Task: estimate the r²SCAN+U result for NiTi11O24 [P2].
Answer: bulk modulus 230 GPa

Task: estimate the DFT (r2SCAN) result for Mn$_{2}$ZrO$_{6}$ (manganese zirconium oxide) [#60].
Answer: shear modulus 125 GPa and Young's modulus 317 GPa

Task: estimate the r²SCAN+rVV10 result for TeSeO4 [Pca21].
Answer: shear modulus 21 GPa and Young's modulus 52 GPa

Q: What does DFT (r2SCAN) give for Mo3As [P4/nmm]?
A: The energy of formation is -0.04 eV per atom.

Task: estimate the r²SCAN+rVV10 result for Sc4C3 [Cmmm].
Answer: density 3.44 g/cm³, energy above competing phases 136 meV/atom, cohesive energy 6.24 eV/atom and states at Fermi level 0.54 per eV per atom

Q: What does derived from HSE06, and from the study of self-trapping (r²SCAN, with the carrier's self-interaction removed), with any spin-orbit correction give for RaSc$_{2}$O$_{4}$ (radium scandium oxide) [#4]?
A: The computed band gap, with any spin-orbit shift, less the depth of the self-trapped hole's level is 3.28 eV.

Q: What does hybrid DFT (HSE06) give for CaMg$_{2}$AsP [#156]?
A: The complexity factor of the holes in HSE06 is 1.1, the hole mass in HSE06, in the lightest direction is 0.32 mₑ, the hole mass in HSE06, in the heaviest direction is 0.87 mₑ, the least vertical distance from the holes' band to the next, near its edge, in HSE06 is 0.01 eV, the assured complexity factor of the holes in HSE06 is 1.1 and the assured density-of-states mass of the holes in HSE06 is 0.59 mₑ.

Q: What does DFT (r2SCAN) give for the (112) surface of TiV2Tc2 [P4/mmm]?
A: The work function is 4.18 eV.